DFT results

Sc2Ti2N3 (P-1) by PBEsol => electronic DOS in a window of about ±0.4 eV centered on the Fermi energy 0.404 states/eV per atom
HfTi$_{2}$Te$_{4}$Se$_{2}$ (C2/c) by MS-B86bl (remark: doubtful: it includes the strain energy of another functional's geometry) => heat of formation -0.88 eV per atom
FeNiTe, point defect $\mathrm{Co_{Fe}}$ in a sheet, 1-in-8 replacement by r2SCAN => electronic DOS in a window of about ±0.4 eV centered on the Fermi energy 0.616 states/eV per atom, spin polarization near E$_{F}$ -12.93 %, total spin moment m$_{s}$ of the cell 25.6 μ_B, maximum local spin moment 3.007 μ_B
TaW$_{5}$Mo$_{4}$ (P4/mmm) by rev-vdW-DF2 (remark: doubtful: it includes the strain energy of another functional's geometry) => heat of formation -0.04 eV per atom